First-principles data

[LAK on r2SCAN geometries] a-InGaZnO4 cooled at a rate of 270 × 10¹² K/s, H atom (neighbours Ga at 1.67 Å (which has 3 O), In at 1.88 Å (5 O); nearest O at 2.53 and 2.56 Å; H at 2.20 Å) at an O vacancy holding two H (charge 0; as two H on metals; the missing O was bonded to 1 In, 1 Ga and 2 Zn; nearest metals Ga at 1.8 Å, Zn at 2.0 Å, In at 2.2 Å, Zn at 2.3 Å and In at 3.6 Å) (remark: such values missed their lab check, which had only other elements; a learned potential made the glass): ²H quadrupolar coupling constant (C_Q) = 0.091 MHz, electric field gradient asymmetry parameter = 0.02